Q: What does RPBE ΔSCF on r2SCAN+rVV10 geometries give for an O atom (bonded to H and C) of intact adsorbed HCOOH on uncovered (0001) face of cobalt (coverage 1.19 × 10¹⁴ cm⁻²) (remark: not checked against measurements)?
A: The O 1s BE shift (adsorbate-free surface WF added, ref. O bound to H and C in HCOOH gas) is -2.57 eV.

Q: What does r2SCAN ΔSCF on HSE06 geometries give for an O atom (bonded to 2 Si at 1.62 Å with an angle of 127°; 5.0 Å into the amorphous SiO2 from the interface) in a stack of SiO2 on Ge(001) (remark: atoms' shifts narrowly missed their lab check; one small model of the interface)?
A: The ΔE_B(O 1s) referenced to the average line position inside the a-SiO2 layer is -0.04 eV.

Q: What does LAK ΔSCF on r2SCAN geometries give for an O atom (neighbours Ga at 1.89 Å (which has 4 O), Zn at 2.06 Å (6 O), Ga at 2.12 Å (5 O), In at 2.14 Å (5 O)) in amorphous phase of In-Ga-Zn-O with 3:1:2 cation stoichiometry (pristine, quenched model 6) (remark: not checked against measurements; a learned potential made the glass)?
A: The core-electron binding energy shift ΔCEBE of O 1s from the O mean in the defect-free film is 0.03 eV.

Task: estimate the HSE06 ΔSCF on r2SCAN geometries result for an O atom (neighbours Ga at 1.85 Å (which has 4 O), Ga at 1.96 Å (5 O), In at 2.16 Å (5 O)) in amorphous InGaZnO4 (defect-free, quenched sample 1) (remark: not checked against measurements; a learned potential made the glass).
Answer: core-electron binding energy shift ΔCEBE of O 1s from the O mean in the defect-free film 0.53 eV

Q: What does HSE06 ΔSCF on r2SCAN geometries give for an O atom (neighbours Zn at 1.88 Å (which has 5 O), Ga at 1.89 Å (4 O), Zn at 1.92 Å (4 O); 2.42 Å from the defect) at interstitial H (charge -1; as H on metal; nearest metals Ga at 1.6 Å, Zn at 1.9 Å, Ga at 2.5 Å, Zn at 3.2 Å and Zn at 3.5 Å) in amorphous phase of In-Ga-Zn-O with 1:3:6 cation stoichiometry (remark: not checked against measurements; a learned potential made the glass; usually not the lowest form at this charge; without the cell's charged background, about 0.2 eV higher per unit of positive charge)?
A: The core-electron binding energy shift ΔCEBE of O 1s from the O mean in the defect-free film is -0.94 eV.

Task: estimate the PBEsol ΔSCF on HSE06 geometries result for an O atom (bonded to 2 Zn at 2.02 to 2.12 Å, 1 Hf at 2.10 Å and 1 In at 2.34 Å; 2.7 Å from the defect's centre; 1.0 Å into the amorphous InGaZn4O7 from the interface) at an O vacancy with added F (charge +1; 0.3 Å into the amorphous InGaZn4O7 from the interface) in a stack of amorphous InGaZn4O7 with an amorphous HfO2 overlayer (remark: atoms' shifts narrowly missed their lab check; one small model of the interface).
Answer: O 1s BE shift vs. the same atom without the defect 0.43 eV, contribution of initial-state effects to the oxygen 1s XPS shift compared with the same atom without the defect 0.47 eV and final-state contribution to the O 1s core-level shift relative to the same atom without the defect -0.04 eV

Q: What does LAK ΔSCF on r2SCAN geometries give for an O atom (neighbours Zn at 2.02 Å (which has 4 O), Zn at 2.04 Å (4 O), In at 2.18 Å (5 O), In at 2.21 Å (6 O)) in amorphous phase of In-Ga-Zn-O with 5:1:3 cation stoichiometry (pristine, quenched model 3) (remark: not checked against measurements; a learned potential made the glass)?
A: The core-electron binding energy shift ΔCEBE of O 1s from the O mean in the defect-free film is 0.18 eV.

Q: What does HSE06 ΔSCF on r2SCAN geometries give for a missing scandium atom (VSc) in cubic scandia (charge -3, on the Sc site with 6 O at 2.12 Å, atom: O with 3 Sc at 1.97 to 2.08 Å, 2.4 Å from the defect) (remark: such values missed their lab check)?
A: The ΔBE(O 1s) vs. defect-free bulk is -1.47 eV.

Q: What does PBEsol ΔSCF on r2SCAN geometries give for a copper interstitial (Cu_{i}) in α-quartz silica (charge +1, atom: O with 2 Si at 1.66 to 1.67 Å and 1 Cu at 1.91 Å, 1.9 Å from the defect) (remark: such values missed their lab check)?
A: The ΔBE(O 1s) vs. defect-free bulk is 1.85 eV.

Q: What does r2SCAN ΔSCF on r2SCAN+rVV10 geometries give for an O atom (in C2H3O2; bonded to C, and to Hf of the surface; one of 2 alike) of reacted acetic acid (split into C2H3O2 (on Hf) and H (on O)) on am-HfO2 with a surface F concentration of 6.7 at./nm² (coverage 0.84 × 10¹⁴ cm⁻²) (remark: not checked against measurements; one small patch, and a learned potential made the glass; the surface is metastable, as it has a lower form; other products may be lower)?
A: The O 1s core-electron binding energy shift (ΔCEBE) relative to O bound to C in an isolated AcOH molecule is -0.32 eV, the ΔBE_initial(O 1s) vs. O bonded to C in AcOH(g) is 1.45 eV and the core-hole screening part of the O 1s CLS relative to O bonded to C in an isolated AcOH molecule is -1.77 eV.

Q: What does r2SCAN ΔSCF give for an oxygen self-interstitial (O_{i}) in baddeleyite (zirconium dioxide) (charge -2, atom: O with 3 Zr at 2.09 to 2.20 Å and 5 O at 2.36 to 2.62 Å, part of the defect) (remark: such values missed their lab check)?
A: The O 1s XPS chemical shift vs. the mean of all oxygen sites in the defect-free crystal is -1.33 eV, the initial-state contribution to the O 1s core-level shift relative to the average over O sites in the perfect crystal is -1.15 eV and the ΔE_B(O 1s) due to final-state effects (vs. site-averaged O in the pristine host) is -0.18 eV.

Task: estimate the HSE06 ΔSCF on r2SCAN+rVV10 geometries result for an O atom (in C2H4O2; bonded to H and C) of reacted acetic acid (inserted into a surface Si-Si bond) on (2×1)-reconstructed Si(100) surface with one Si–OH and one Si–H per dimer, all Si–OH on the same side of the row (coverage 0.85 × 10¹⁴ cm⁻²) (remark: not checked against measurements; other products may be lower).
Answer: change in oxygen 1s binding energy from that of oxygen bonded to hydrogen and carbon in AcOH vapor -2.76 eV

Q: What does PBEsol ΔSCF on r2SCAN geometries give for an O atom (bonded to 1 Si at 1.63 Å and 2 Al at 1.78 to 2.00 Å; bonded to the added Si; 3.3 Å into the amorphous Al2O3 from the electrode's outer plane) at Si on Al's site (2.9 Å into the amorphous Al2O3 from the electrode's outer plane) in a stack of a-Al2O3 between two Mo(110) contacts (6.2 extra O/nm²) (remark: atoms' shifts narrowly missed their lab check; one small model of the interface; the stack has a lower, rebuilt form; includes a wider rearrangement of the stack; the shift's zero is unsure by a few tenths of an eV)?
A: The shift in the oxygen 1s core-electron binding energy from its mean between 3 and 5.5 Å from the metal in defect-free amorphous Al2O3 is 1.27 eV, the O 1s core-level shift in the initial-state approximation, referenced to the average over sites 3–5.5 Å from the metal in defect-free a-Al2O3 is 1.13 eV and the final-state (screening) contribution to the O 1s binding-energy shift with respect to the mean peak position 3–5.5 Å from the metal in amorphous Al2O3 without the defect is 0.14 eV.

Q: What does LAK ΔSCF on r2SCAN geometries give for an O atom (neighbours Zn at 2.01 Å (which has 4 O), In at 2.11 Å (5 O), In at 2.20 Å (5 O), In at 2.32 Å (4 O); 3.29 Å from the defect) at an O vacancy (charge 0; the missing O was bonded to 3 In; nearest metals In at 1.4 Å, In at 2.1 Å, In at 2.4 Å, In at 3.3 Å and In at 3.3 Å) in amorphous In-Zn oxide (In:Zn = 2:1) (remark: not checked against measurements; a learned potential made the glass)?
A: The core-electron binding energy shift ΔCEBE of O 1s from the O mean in the defect-free film is 0.42 eV.

Task: estimate the PBEsol ΔSCF on r2SCAN geometries result for an O atom (bonded to 4 Hf at 2.09 to 2.58 Å; 2.4 Å from the defect's centre; 4.0 Å into the amorphous HfO2 from the electrode's outer plane) at an O vacancy (4.5 Å into the amorphous HfO2 from the electrode's outer plane) in a stack of a-HfO2/a-SiO2 capacitor with TiN(001) top and bottom electrodes and an extra 1.7 O atoms per nm² (remark: atoms' shifts narrowly missed their lab check; one small model of the interface; a lower structure may be missing; the shift's zero is unsure by a few tenths of an eV).
Answer: shift in the oxygen 1s core-electron binding energy from its mean between 3 and 5.5 Å from the metal in defect-free amorphous HfO2 -0.04 eV, O 1s core-level shift in the initial-state approximation, referenced to the average over sites 3–5.5 Å from the metal in defect-free a-HfO2 0.04 eV and final-state (screening) contribution to the O 1s binding-energy shift with respect to the mean peak position 3–5.5 Å from the metal in amorphous HfO2 without the defect -0.08 eV

Task: estimate the LAK ΔSCF on r2SCAN geometries result for an O atom (neighbours In at 2.09 Å (which has 4 O), In at 2.31 Å (4 O), In at 2.31 Å (6 O), In at 2.43 Å (6 O); 2.53 Å from the defect) at an O vacancy holding one H (charge +1; as H on metal; the missing O was bonded to 2 In and 2 Zn; nearest metals Zn at 1.9 Å, In at 2.0 Å, In at 2.2 Å, Zn at 2.4 Å and Zn at 3.0 Å) in amorphous phase of In-Ga-Zn-O with 5:1:6 cation stoichiometry (remark: not checked against measurements; a learned potential made the glass; without the cell's charged background, about 0.2 eV higher per unit of positive charge).
Answer: core-electron binding energy shift ΔCEBE of O 1s from the O mean in the defect-free film 0.16 eV